According to DFT-PBE, a V(N)⁰ center (next to 3 Nb and 3 Ta) in Ta2NbN3 (tantalum niobium nitride) [P-6m2] (24-atom cell) has a mean outward shift of the defect site's first shell of neighbours of 0.011 Å and a largest shift of a host atom of 0.014 Å. At the PET-OMAD-S+D3(BJ) (machine-learned potential) level, Bi8TeSe5 [P2/m] shows a shear modulus (Hill average) of 14.67 GPa, a Young's modulus (Hill average) of 39.77 GPa, a highest zone-centre vibration of the computed cell of 154.2 cm⁻¹, a Poisson's ratio (Hill average) of 0.355, a longitudinal speed of sound in a polycrystal of 2.679 km/s and a transverse speed of sound in a polycrystal of 1.270 km/s. According to DFT-PBEsol, a V(Ge)⁰ center (site 4 of 4) in Ti9WGe6 (titanium tungsten germanide) [Amm2] (32-atom cell) has a density of states within about 0.4 eV of the Fermi level of 0.825 states/eV per atom. At the SevenNet-l3i5 (machine-learned potential) level, a Nb(Sb)⁰ center in niobium iron antimonide half-Heusler (24-atom cell, from the pure elements) shows a formation energy of 2.62 eV. At the DFT-PBE level, a sheet of SnBiSbTe4 [P21/m] (2 layers) shows an ionization energy of 4.77 eV. At the DFT-PBEsol level, In3AsSb2(10-10) surface [P-3m1] (14.2 Å film) shows a surface energy of 0.58 J/m². According to DFT-PBE, the (100) surface of Cr2Tl [I4/mmm] (4.5 Å film) (remark: doubtful: it includes the strain energy of another functional's geometry) has a surface energy of 1.19 J/m². At the rev-vdW-DF2 level, a (001) film of Ta2NbGe6 (about 14 Å thick ({0001} on the underlying hexagonal axes), with W for the outermost Ta) shows a work function of 4.82 eV. According to SevenNet-l3i5 (machine-learned potential), a V(Ti)⁰ center in Hf2Ti2C3N [R-3m] (32-atom cell, from the pure elements) has a formation energy of 7.42 eV. According to DFT-PBE, δ-dinickel silicide(010) surface (3.7 Å film) has a density of states within about 0.2 eV of the Fermi level of 0.959 states/eV per atom. According to DFT (LDA), Na6ZnSn2 [C2/m] has a density of states within about 0.4 eV of the Fermi level of 0.167 states/eV per atom. According to revPBE+D3(BJ), the (11-20) surface of Ag-Al compound AgAl [P-6m2] (8.8 Å film) (remark: doubtful: it includes the strain energy of another functional's geometry) has a surface energy of 1.74 J/m². According to DFT-PBE, the (110) surface of B2 CoAl [Pm-3m] (10.1 Å film) has a mean distance to the nearest neighbour of 2.439 Å, a distance between the film's outermost nuclei of 8.273 Å and a shortest distance between two atoms of 2.399 Å. According to DFT-PBE, the (11-20) surface of Li-Pd compound LiPd [P-6m2] (8.2 Å film) (remark: doubtful: it includes the strain energy of another functional's geometry) has a surface energy of 1.13 J/m². At the DFT (r2SCAN) level, In2GaAsSb2 [Imm2] shows a theoretical band gap of 0.00 eV. At the DFT-PBE level, Si2GeSn(11-20) surface [P3m1] (4.0 Å film, hydrogen-capped) shows an electron affinity of 2.60 eV. According to rSCAN, the (110) surface of germanium (Ge) (8.0 Å film, hydrogen-capped) (remark: doubtful: it includes the strain energy of another functional's geometry) has a surface energy relative to the bulk and H2 molecules of 0.336 J/m². According to PBE+D3(BJ), a Zn(Ga) center in InGaS2 (indium gallium sulfide) [P-6m2] (1 in 8) (remark: doubtful: the moment doesn't fit the electron count, so bands are partly filled on this k-mesh) has a theoretical widest gap near the Fermi level of 0.768 eV and a theoretical gap between filled and empty levels of 0.000 eV. At the DFT-PBE level, the (001) surface of HfTiSi4 (hafnium titanium silicide) [C2/m] (7.2 Å film) shows a surface energy of 1.57 J/m². According to DFT-PBEsol, PtSeTe(11-20) surface [P3m1] (9.8 Å film) has a work function of 4.76 eV. According to DFT-PBEsol, the (11-20) surface of VNbC2 (vanadium niobium carbide) [P-6m2] (5.9 Å film) has a surface energy of 2.66 J/m². At the DFT-PBEsol level, CGeSi4 [Imm2] shows a formation energy of 0.25 eV per atom. At the DFT-PBEsol level, a V(Ta)⁰ center (site 1 of 2) in Ta4NbN5 (tantalum niobium nitride) [P-6m2] (40-atom cell) shows a mean outward shift of the defect site's first shell of neighbours of 0.073 Å and a largest shift of a host atom of 0.151 Å. According to DFT (r2SCAN), a sheet of GeSb2Te4 [R3m] (1 layer) (remark: doubtful) has an electron affinity of 4.72 eV. At the revPBE level, the Ti-Mo compound TiMo [Cmmm] shows a density of states within about 0.2 eV of the Fermi level of 1.260 states/eV per atom and a mean Fermi velocity of 4.243 10⁵ m/s. According to DFT-PBEsol, potassium perrhenate (KReO4) [C2/c] has a theoretical widest gap near the Fermi level of 3.969 eV and a theoretical gap between filled and empty levels of 3.969 eV. According to DFT (LDA), the (110) surface of Fe2PtPd [Pmmm] (8.7 Å film) has a work function of 5.11 eV. At the PBEsol+D3 level, InAl2BP4(11-20) surface [P3m1] (9.4 Å film) shows an ionization energy of 5.03 eV. At the r2SCAN+rVV10 level, the Sr-In compound Sr3In [Fm-3m] shows a density of states within about 0.4 eV of the Fermi level of 0.648 states/eV per atom. At the DFT-PBEsol level, In3GaSb4 (indium gallium antimonide) [Pm] shows a volume of 33.0 Å³ per atom. According to r2SCAN+rVV10, a Sb(Zr) center in HfZrS4 (hafnium zirconium sulfide) [P-3m1] (1 in 4) (remark: doubtful: it includes the strain energy of another functional's geometry) has a substitution energy of 5.15 eV. At the DFT (LDA) level, Na2ClBr(11-20) surface [R-3m] (11.9 Å film) shows an ionization energy of 6.23 eV.